First-principles data

Q: What does r2SCAN with HSE06 band edges give for gold substituting for aluminum in ordered AlSb0.125As0.875 (#216) (ordered alloy, 16e site, 3 As + 1 Sb neighbours at a mean 2.49 Å) (remark: a charge may not be stable; a further charge may be stable)?
A: The lowest stable charge is -2 e.

Q: What does DD-RSH-CAM give for barium substituting for indium in ordered In0.25Al0.75As (#215) (chemically ordered alloy) (remark: this method missed its lab check)?
A: The lowest stable charge is -1 e.

Q: What does r2SCAN with HSE06 band edges give for interstitial W in HfZrO4 (P-1) (an ordered alloy) (remark: a lower state may be missing)?
A: The lowest stable charge is -2 e.

Task: estimate the DD-RSH-CAM result for P on Zn's site in zinc-blende ZnS (F-43m) (remark: a charge may not be stable).
Answer: lowest stable charge -3 e

Q: What does r2SCAN+rVV10 with HSE06 band edges give for copper substituting for germanium in ordered GeSe0.25S0.75 (#2) (ordered alloy, Wyckoff 2i, site coordination 2 S + 1 Se, d_avg = 2.48 Å) (remark: a charge may not be stable; this method missed its lab check)?
A: The lowest stable charge is -3 e.

Task: estimate the HSE06 result for Re on Mg's site in MgZn3Se4 (P-43m) (an ordered alloy).
Answer: lowest stable charge 0.00 e

Q: What does r2SCAN+rVV10 with HSE06 band edges give for the arsenic interstitial in orthorhombic antimony(III) selenide (remark: a lower state may be missing; a charge may not be stable; a further charge may be stable)?
A: The lowest stable charge is -3 e.

Task: estimate the r2SCAN with HSE06 band edges result for bismuth substituting for yttrium in YAl3N4 (#8) (chemically ordered alloy) (remark: a charge may not be stable).
Answer: lowest stable charge -1 e

Q: What does DD-RSH-CAM give for the carbon interstitial in t-zirconium oxide (remark: a lower state may be missing; a further charge may be stable; this method missed its lab check)?
A: The lowest stable charge is -2 e.

Q: What does r2SCAN with HSE06 band edges give for the tantalum interstitial in ordered Sc0.125Al0.875N (#8) (chemically ordered alloy) (remark: a lower state may be missing; a charge may not be stable; a further charge may be stable)?
A: The lowest stable charge is -2 e.

Q: What does HSE06 give for substitutional cerium in diamond-cubic germanium (remark: a further charge may be stable; this method missed its lab check)?
A: The lowest stable charge is -1 e.

Q: What does DD-RSH-CAM give for the chromium interstitial in rocksalt lead(II) selenide (remark: a lower state may be missing; a further charge may be stable; this method missed its lab check)?
A: The lowest stable charge is 0.00 e.

Q: What does HSE06 give for the phosphorus interstitial in cubic cadmium telluride (remark: a lower state may be missing; a further charge may be stable; this method missed its lab check)?
A: The lowest stable charge is -1 e.

Q: What does r2SCAN with HSE06 band edges give for vanadium substituting for silicon in silicon carbodiimide nitride (#41) (remark: the carriers may be the host's own; a charge may not be stable; this method missed its lab check)?
A: The lowest stable charge is -2 e.

Q: What does HSE06 give for the nickel interstitial in hafnon (hafnium orthosilicate) (remark: a lower state may be missing; a further charge may be stable; the carriers may be the host's own; a charge may not be stable; this method missed its lab check)?
A: The lowest stable charge is -4 e.

Q: What does HSE06 give for interstitial N in galena (PbS) (Fm-3m) (remark: a lower state may be missing; this method missed its lab check)?
A: The lowest stable charge is -1 e.